Crystal; Space group; Theory; Remark; Result
LiAcZr2N4; Cmcm; r²SCAN; -; distance to the next valence band 0.03 eV
monoclinic Ba₂SnSbP; P2₁/m; r2SCAN+rVV10; elastically unstable; elastic constant (C46) 6.4 GPa
rhombohedral BaCaPdZn; R3m; r2SCAN+rVV10; -; bulk modulus 26 GPa
Ba8Rh3Pt; R-3m; r2SCAN+rVV10; -; states at Fermi level with spin-orbit coupling 0.70 per eV per atom